First-principles data

r²SCAN+rVV10 predicts that In2TeS2 in I41md has a self-trapped hole (STH) level above Ev of 0.40 eV and a self-trapping energy EST of a hole of 0.138 eV.
r2SCAN gives Ruddlesden-Popper Ba₂SnO₄ in I4/mmm, #139 a self-trapped hole (STH) level above Ev of 1.43 eV and a self-trapping energy EST of a hole of 0.44 eV.
r²SCAN+rVV10 gives the potassium hafnium bromide K₂HfBr₆ in P2₁/c, #14 a self-trapped hole (STH) level above Ev of 2.31 eV, a self-trapping energy EST of a hole of 0.82 eV and an energy barrier for small-polaron hopping of holes of 0.325 eV.
r2SCAN predicts that the barium hafnium oxide Ba₃Hf₂O₇ in I4/mmm, #139 has a self-trapped hole (STH) level above Ev of 1.46 eV and a self-trapping energy EST of a hole of 0.484 eV.
r2SCAN predicts that the barium strontium oxide BaSr₂O₃ in P3̄m1, #164 has a self-trapped hole (STH) level above Ev of 1.35 eV and a self-trapping energy EST of a hole of 0.47 eV.
r²SCAN+rVV10 predicts that the strontium tin oxide SrSnO₂ in Pmmn, #59 has a self-trapped hole (STH) level above Ev of 0.45 eV and a self-trapping energy EST of a hole of 0.096 eV.
r²SCAN+rVV10 gives Mg₄Te₃Se in P4̄m2, #115 a self-trapped hole (STH) level above Ev of 0.72 eV and a self-trapping energy EST of a hole of 0.01 eV.
r2SCAN gives ScB₃O₆ in C2, #5 a self-trapped hole (STH) level above Ev of 2.47 eV and a self-trapping energy EST of a hole of 0.945 eV.